Calculated properties

At the scalar-relativistic PBE0 level, an isolated neutral Kr–Bi atom pair (most stable electronic state found, E = 0 for the dissociated atoms) (remark: not checked against measurements; lacks spin-orbit coupling, which matters here) shows a potential energy of interaction with the atoms 3 Å apart of 0.538 eV, a potential energy of interaction with the atoms 3.25 Å apart of 0.249 eV, a potential energy of interaction with the atoms 3.5 Å apart of 0.111 eV and a potential energy of interaction with the atoms 3.75 Å apart of 0.045 eV.
At the PBE0-D3(BJ)/SMD//B3LYP-D4 level, the aqueous oxidation of the Ge-H bond of GeH(GeH3)2-H (a cluster model of germanium) by H2O2 with H3O⁺ (one-step oxidation by 1 molar preassociated etchant with 3 added explicit waters) (remark: this method missed its lab check; ωB97M-V's barriers for Ge and SiGe are far above those from measured etch rates) shows a free energy of activation ΔG_act (25 °C, max. rise from reactants or any prior minimum) of 99.7 kJ/mol and a log10 of the reaction rate per bond in 1/s from the Eyring equation at 25 °C with the preassociated etchant complex at 1 M of -4.7.
According to PBEsol ΔSCF on r²SCAN+rVV10 geometries, a C atom (bonded to 2 H and 2 C; C-C 1.50 to 1.52 Å) of gaseous butanal (isolated molecule) has a C 1s BE (vs. E_vac, one-point calibration to experiment) of 291.19 eV and a XPS chemical shift of C 1s vs. C bonded to 4 H in CH4(g) of 0.35 eV.
At the PBE0-D3(BJ)//ωB97X-D3(BJ) level, the gas-phase ion-pair formation e⁻ + Ru(allyl)Br(CO)2 → RuBr(CO)2⁻ + allyl⁺ + e⁻ (remark: not checked against measurements) shows a minimum energy thermochemically required for the reaction at 0 K of 7.78 eV.
At the optB88-vdW//r²SCAN+rVV10 level, the reaction O-H* + Hf(NEtMe)4 → O-Hf(NEtMe)3* + HNEtMe (Hf(NEtMe)4 = tetrakis(ethylmethylamido)hafnium) at a full inhibitor layer of (dimethylamino)trimethylsilane (bound by SiMe3(NMe2) + H* → SiC3H9* + C2H7N; 2.8 per nm²) on non-crystalline SiO2 with 4.1 surface OH groups per square nanometer (1.45 nm² of surface per supercell) (remark: not checked against measurements; an unconfirmed saddle; one patch of a glass that a learned potential made; the slab has a lower form) shows a ΔE‡ relative to the separated reactants of 0.75 eV and a transition-state energy relative to the adsorbed state of 1.81 eV.
At the transition-state theory on r²SCAN+rVV10 level, tetrakis(ethylmethylamido)hafnium adsorbed on H/Si(100)-(2×1) at one H per dimer atom (1.18 nm² of surface per supercell) (remark: not checked against measurements) shows an Arrhenius E_a for molecular desorption at 250 °C of 0.70 eV, a log₁₀ of the Arrhenius prefactor for desorption of the intact molecule, in s⁻¹, at 250 °C of 19.6, a log10 of the molecular desorption rate constant in s⁻¹ at 150 °C of 11.3 and a log10 of the molecular desorption rate constant in s⁻¹ at 250 °C of 12.9.
According to DFT-HSE06, missing O atom near the interface of amorphous Al2O3 with amorphous SiO2 (a-SiO2 side, 0.1 Å from interface 2, local coordination 1 Al + 1 Si, Fermi level at the valence band maximum of a-Al2O3, O2 molecule reference) (remark: one site in one model; not converged with the cell's size; not checked against measurements) has an E^f (q = 0) of 5.34 eV.
According to DFT-r2SCAN, WSi2 (space group I4/mmm, no. 139) (C11b, tension ∥ [001] plus a constant hydrostatic stress σ_h = 2 GPa (tensile), other σ_ij relaxed, σ and ε referenced to the state under σ_h alone) (remark: past the first instability in r2SCAN) has a relative change in volume ΔV/V_0 under 10% tensile strain of 6.7 %, a relative change in volume ΔV/V_0 under 12.5% tensile strain of 8.3 %, a relative change in volume ΔV/V_0 under 15% tensile strain of 10.0 %, a relative change in volume ΔV/V_0 under 16.2% tensile strain of 11.0 %, a relative change in volume ΔV/V_0 under 17.5% tensile strain of 11.9 % and a relative change in volume ΔV/V_0 under 20% tensile strain of 13.8 %.
At the PBEsol + a Boltzmann size-effect model level, D022-Ga3Ti (single-crystalline, specularity parameter p = 0, average over crystal orientations) (remark: not checked against measurements; its bulk resistivity comes from a calculation that missed its lab check) shows an electrical resistivity at T = 295 K for a square cross-section interconnect line with 5 nm width of 39.1 μΩ-cm, an electrical resistivity at T = 295 K for a square cross-section interconnect line with 10 nm width of 25.1 μΩ-cm, an electrical resistivity at T = 295 K for a square cross-section interconnect line with 20 nm width of 18.1 μΩ-cm and an electrical resistivity at T = 295 K for a square cross-section interconnect line with 50 nm width of 14.0 μΩ-cm.
At the r²SCAN+rVV10 level, ZnO (wurtzite), Ca content 41.7% of cation sites (zero external stress, random alloy modelled by one Zn28Ca20O48 SQS) shows a mean q_B(Zn) of 1.26 e, a mean q_B(Ca) of 1.53 e and a mean q_B(O) of -1.37 e.
At the scalar-relativistic r²SCAN level, an isolated neutral Sn–Ir atom pair (lowest-energy spin-unrestricted solution found) (remark: spin-contaminated, so the true ground state's may differ) shows a net number of unpaired electrons at 0.45 Å of 1 and a net number of unpaired electrons at 0.5 Å of 1.
According to rev-vdW-DF2//r²SCAN+rVV10, the reaction MoO2Cl2 → MoOCl2* + O* at a full inhibitor layer of methanethiol (bound by MeSH → CH3S* + ½ H2; 7.8 per nm²), less one molecule per cell, on bare Mo(110) (1.54 nm² cell) (remark: not checked against measurements; the inhibitors move aside, over an unknown barrier) has a final-state energy with products adsorbed, relative to reactants at infinite separation of -2.42 eV.